{"compound": "trigonal rubidium copper selenide RbCu3Se2", "space_group": "P-3m1", "method": "LDA", "remark": "doubtful: it relaxed to a cell whose proportions differ from the given one's by over 8%; without LO-TO splitting", "top zone-centre optical mode [1/cm]": 367}
{"compound": "Au3NbTe4", "space_group": "P-43m", "method": "GGA-PBEsol", "remark": "without LO-TO splitting", "top zone-centre optical mode [1/cm]": 225}